First-principles data

Compound  Space group  System  Method  Work function Φ [eV]
MoP$_{2}$S  P-1  (0 0 1) surface plane  r²SCAN  5.18
Zr5Pt2In4  Pnnm  (310) surface  r²SCAN  4.03